Simulation summary

With HSE06 hybrid DFT, we obtain for ordered GaSb0.25As0.75 in Pmn21 a computed band gap of 1.12 eV. In experiments on GaSb0.25As0.75 (alloy, F-43m), the band gap is 1.08 eV (film, 300 K, photoemission).

With HSE06 hybrid DFT, we obtain for K2O3Th in C2/m a computed least direct gap of 5.28 eV.